Ga3Pd2La (space group No. 191) (-1.2% isotropic strain within the (10-10) plane) was studied in DFT (PBE), where its N(E) within ~0.2 eV of EF equals 0.416 states/eV per atom, its E_strained − E_unstrained equals 3.362 meV atom⁻¹ and its ⟨σ∥⟩ (tension positive) equals -2.346 GPa. Within AM05, ordered Mg0.5Cd0.25Zn0.25O (space group No. 6) (sheared by +2.25% between the [001] and [010] axes) (remark: doubtful) is found to have a hole effective mass (harmonic mean over directions) of 0.729 m0.